Relaxed structures from a DFT study of the reaction O-H* + O-GeBr3* → (O)2GeBr2* + HBr (later ligand exchange; following O-H* + GeBr4 → O-GeBr3* + HBr; the grafted Ge is bonded to one O of the surface) on amorphous SiO2 with 4.1 OH per nm²

They can include metastable forms, forms that only their symmetry keeps from distorting, and reference structures, such as a clean host or a free molecule. Many lattices were held, and may come from another functional. Learned potentials proposed many of the starting structures, and made any amorphous part.

A slab (2 Br, 1 Ge, 10 H, 60 O and 29 Si atoms), relaxed in r2SCAN+rVV10 with the first 34 atoms held:
102
Lattice="12.0481 0 0 -0.1842 12.0409 0 0 0 25" pbc="T T F"
H 6.495 8.504 6
H 1.397 2.37 6.221
H 5.891 4.253 6.189
H 11.44 11.547 6.235
O 0.269 11.591 6.618
O 0.771 2.226 6.933
O 8.161 3.645 7.092
H 10.633 4.226 7.212
Si 6.606 3.958 7.436
Si 6.571 8.685 7.449
Si 0.771 0.764 7.654
O 7.192 10.182 7.744
H 2.94 4.14 7.884
Si 9.444 3.98 8.027
O 5.941 2.668 8.148
O 7.549 7.546 8.092
O 5.076 8.57 8.086
O 2.237 0.405 8.21
O 6.488 5.182 8.481
O 9.145 0.083 8.704
O 11.695 0.874 8.784
O 9.067 5.368 8.81
O 3.884 10.753 8.875
O 9.703 2.679 8.951
Si 7.654 6.183 8.968
Si 7.948 10.878 9.001
Si 3.326 0.06 9.347
Si 10.2 1.178 9.301
Si 4.285 9.267 9.312
O 8.806 9.659 9.647
O 2.968 8.441 9.835
O 6.863 11.426 10.101
O 5.329 9.28 10.562
O 2.308 11.819 10.685
Si 3.016 4.299 9.331
O 3.004 5.895 9.464
O 4.47 1.165 9.659
Si 5.363 2.516 9.666
O 4.388 3.752 9.989
O 1.81 3.597 10.158
O 7.328 6.406 10.544
Si 2.844 7.023 10.579
O 6.537 2.615 10.793
O 10.352 1.096 10.903
Si 9.199 9.472 11.215
O 1.403 6.794 11.293
O 11.734 3.286 11.547
O 10.683 10.002 11.497
O 4.13 7.03 11.582
Si 1.303 3.321 11.675
O 9.003 7.956 11.717
Si 7.111 11.492 11.703
O 9.047 3.188 11.751
Si 10.457 2.37 11.909
Si 4.959 8.403 11.912
O 7.97 0.862 12.05
Si 7.618 2.437 11.989
Si 7.657 7.078 11.97
Si 2.014 0.292 12.142
O 8.176 10.356 12.103
O 1.959 1.926 12.218
O 0.333 11.806 12.376
O 6.406 7.99 12.49
O 1.695 4.583 12.652
O 5.864 11.321 12.716
Si 1.183 6.132 12.766
O 3.972 9.265 12.849
Si 11.42 10.598 12.808
O 7.945 6.057 13.197
O 2.779 11.639 13.263
O 10.715 1.848 13.404
O 11.721 6.145 13.387
O 0.237 9.345 13.356
O 7.132 2.791 13.491
O 1.965 7.2 13.724
O 10.334 11.245 13.853
Si 3.385 10.295 13.955
Si 1.182 8.493 14.367
Si 5.968 11.286 14.367
Si 10.307 0.711 14.48
H 8.043 10.429 14.472
Si 8.25 6.529 14.731
O 9.711 7.266 14.725
O 7.164 10.285 14.847
O 6.245 0.742 14.922
O 8.771 1.047 14.867
Si 7.368 1.896 14.851
Si 11.207 6.668 14.853
O 2.296 9.529 14.885
O 4.595 10.683 14.935
H 7.055 8.413 15.153
O 7.125 7.466 15.371
O 0.154 7.823 15.43
O 8.412 5.207 15.706
O 11.286 0.744 15.761
O 11.176 5.423 15.907
H 7.393 3.778 15.989
O 7.17 2.843 16.125
H 11.261 1.524 16.325
Ge 9.746 5.156 16.888
Br 9.94 3.142 17.885
Br 9.463 6.79 18.427
